- CuYBaSe3 (space group #63), V_Se^0, at the Se-rich extreme: r2SCAN+rVV10 ΔEf 3.95 eV
- AlGaV4N2 (space group #187), v_Ga^0, at the Ga-rich extreme: DFT-r2SCAN ΔEf 1.87 eV
- Sc2AlHf2N3 (space group P63/mmc), neutral Al vacancy, Al-rich: DFT-r2SCAN ΔEf 3.45 eV
- Y4Zr3O12 (space group P-1), neutral O vacancy, O-rich: DFT-HSE06 ΔEf 6.42 eV
- cadmium indium sulfide (CdIn2S4) (space group #82), V_S^0, at the S-rich extreme: r2SCAN+rVV10 ΔEf 2.28 eV
- Pd4HoCa3 (space group #123), V_Ca^0, at the Ca-rich extreme: DFT-r2SCAN ΔEf 2.18 eV
- InMgCuTe3 (space group #8), V_Cu^0, at the Cu-rich extreme: r2SCAN+rVV10 ΔEf 0.34 eV
- ZnIn2Te4 (space group I-4), neutral Te vacancy, Te-rich: r2SCAN+rVV10 ΔEf 1.97 eV
- K2Pd3Se4 (space group Fddd), neutral Se vacancy, Se-rich: r2SCAN+rVV10 ΔEf 2.13 eV
- AlPt2Y (space group #194), V_Y^0, at the Y-rich extreme: DFT-r2SCAN ΔEf 4.90 eV
- In2RhY (space group #63), V_Y^0, at the Y-rich extreme: DFT-r2SCAN ΔEf 2.93 eV
- InHg2CuSe4 (space group #121), V_Se^0, at the Se-rich extreme: r2SCAN+rVV10 ΔEf 1.86 eV
- AgZn2AlSe4 (space group I-42m), neutral Se vacancy, Se-rich: DFT-r2SCAN ΔEf 3.08 eV
- ZrOTe (space group #129), V_O^0, at the O-rich extreme: DFT-r2SCAN ΔEf 5.20 eV
- SnTiO4 (space group #65), V_O^0, at the O-rich extreme: DFT-r2SCAN ΔEf 4.20 eV
- Bi2Sr3Se6 (space group #166), V_Se^0, at the Se-rich extreme: HSE06+D3 ΔEf 2.45 eV